Computed values

With GGA-PBEsol, we obtain for In2Ni [Fm-3m] a DOS within ~0.2 eV of E_F of 0.439 states/eV per atom, an average band velocity magnitude at E_F of 9.744 10⁵ m/s, a Voigt–Reuss–Hill shear modulus of 40.41 GPa, an E_VRH of 106.0 GPa, an elastic constant C11 of 154.2 GPa and an elastic constant C12 of 63.15 GPa.